DFT results

bare cubic TaN(100), distorted, surface Ta atom (bonded to 5 N, and to 2 C of the adsorbate; 0.1 Å below the adsorbate-free surface's top heavy atom; one of 2 alike) beside intact adsorbed dicobalt hexacarbonyl tert-butylacetylene, coverage 0.65 per nm²
functional: r2SCAN on r2SCAN+rVV10 geometries
remark: the thin slab distorts; the surface is metastable, as it has a lower form; a lower magnetic state wasn't used; partly dissociated, with a bond stretched by over 18%
ground-state Bader charge of Ta: 2.06 e
net Bader charge of the core-ionized tantalum atom, core-hole charge included: 1.57 e

clean Ta(110), surface Ta atom (bonded to 2 H and 10 Ta, and to Si of the adsorbate; 0.1 Å above the adsorbate-free surface's top heavy atom) beside the adsorbed product of the step SiH3* → SiH2* + H* (earlier: SiH4 dissociates at its bond to H), adsorbed at an areal density of 0.81/nm²
functional: r2SCAN on r2SCAN+rVV10 geometries
remark: the product may have lower forms
ground-state Bader charge of Ta: 0.40 e
net Bader charge of the core-ionized tantalum atom, core-hole charge included: -0.31 e